First-principles data

Within r2SCAN+U, triclinic NaTiSi2O6 is found to have a mean Bader basin volume (Na) of 8.0 Å³, a mean Bader basin volume (Ti) of 8.1 Å³, a mean Bader basin volume (Si) of 2.8 Å³ and a mean Bader basin volume (O) of 14.8 Å³.
Within r2SCAN+rVV10, HgPtCl5 [C2/c] is found to have a mean Bader basin volume (Hg) of 22.4 Å³, a mean Bader basin volume (Pt) of 15.8 Å³ and a mean Bader basin volume (Cl) of 26.4 Å³.
Within r²SCAN, Pd9Sn2Sb [P4/mmm] is found to have a mean Bader basin volume (Pd) of 16.1 Å³, a mean Bader basin volume (Sn) of 15.6 Å³ and a mean Bader basin volume (Sb) of 17.1 Å³.
Within r2SCAN+rVV10, Te1 Zr2 [C2/m, monoclinic] is found to have a mean Bader basin volume (Zr) of 20.1 Å³ and a mean Bader basin volume (Te) of 34.3 Å³.
Fe1 Ni1 Ru1 V1 [Pmmm, orthorhombic] was studied in r²SCAN, where its mean Bader basin volume (V) equals 9.4 Å³, its mean Bader basin volume (Fe) equals 11.2 Å³, its mean Bader basin volume (Ni) equals 12.2 Å³ and its mean Bader basin volume (Ru) equals 16.2 Å³.
Ni5 O24 P6 Ti1 [R3, rhombohedral] was studied in r2SCAN+U, where its mean Bader basin volume (Ni) equals 8.8 Å³, its mean Bader basin volume (Ti) equals 6.8 Å³, its mean Bader basin volume (P) equals 2.8 Å³ and its mean Bader basin volume (O) equals 14.7 Å³.
Cd3 Cl2 O6 Te2 [C2/m, monoclinic] was studied in r2SCAN+rVV10, where its mean Bader basin volume (Cd) equals 16.0 Å³, its mean Bader basin volume (Te) equals 19.8 Å³, its mean Bader basin volume (Cl) equals 30.6 Å³ and its mean Bader basin volume (O) equals 15.2 Å³.
Co1 Mn1 Ru1 Sn1 [F-43m, cubic] was studied in r²SCAN, where its mean Bader basin volume (Mn) equals 11.0 Å³, its mean Bader basin volume (Co) equals 12.8 Å³, its mean Bader basin volume (Ru) equals 18.1 Å³ and its mean Bader basin volume (Sn) equals 16.0 Å³.
Within r2SCAN+rVV10, C12H11BrO4S [P-1, triclinic] is found to have a mean Bader basin volume (C) of 9.5 Å³, a mean Bader basin volume (H) of 6.1 Å³, a mean Bader basin volume (O) of 16.1 Å³, a mean Bader basin volume (S) of 16.1 Å³ and a mean Bader basin volume (Br) of 35.5 Å³.
Sn(IO3)4 (stannic iodate) [P-1, triclinic] was studied in r2SCAN+rVV10, where its mean Bader basin volume (Sn) equals 9.9 Å³, its mean Bader basin volume (I) equals 15.8 Å³ and its mean Bader basin volume (O) equals 15.7 Å³.
Within r²SCAN, B4 Y1 Zr1 [Immm, orthorhombic] is found to have a mean Bader basin volume (Y) of 12.4 Å³, a mean Bader basin volume (Zr) of 12.9 Å³ and a mean Bader basin volume (B) of 10.4 Å³.
Br12 Cd3 Rb4 Sn1 [Im-3m, cubic] was studied in r2SCAN+rVV10, where its mean Bader basin volume (Rb) equals 32.4 Å³, its mean Bader basin volume (Cd) equals 16.6 Å³, its mean Bader basin volume (Sn) equals 20.5 Å³ and its mean Bader basin volume (Br) equals 39.7 Å³.
Cu1 La1 S1 Se2 Sn1 [Cmcm, orthorhombic] was studied in r²SCAN, where its mean Bader basin volume (La) equals 21.1 Å³, its mean Bader basin volume (Cu) equals 14.3 Å³, its mean Bader basin volume (Sn) equals 24.3 Å³, its mean Bader basin volume (Se) equals 30.8 Å³ and its mean Bader basin volume (S) equals 26.6 Å³.
Within r2SCAN+rVV10, Au1 Cl6 Ga1 Rb2 [P1, triclinic] is found to have a mean Bader basin volume (Rb) of 29.0 Å³, a mean Bader basin volume (Au) of 32.3 Å³, a mean Bader basin volume (Ga) of 10.8 Å³ and a mean Bader basin volume (Cl) of 32.7 Å³.
Within r²SCAN, Ge2 Ir1 Mg4 Pt1 [P-6m2, hexagonal] is found to have a mean Bader basin volume (Mg) of 6.3 Å³, a mean Bader basin volume (Ir) of 36.9 Å³, a mean Bader basin volume (Pt) of 34.7 Å³ and a mean Bader basin volume (Ge) of 21.3 Å³.
Co1 Sb1 Se3 [Pnma, orthorhombic] was studied in r2SCAN+rVV10, where its mean Bader basin volume (Co) equals 10.6 Å³, its mean Bader basin volume (Sb) equals 22.8 Å³ and its mean Bader basin volume (Se) equals 24.4 Å³.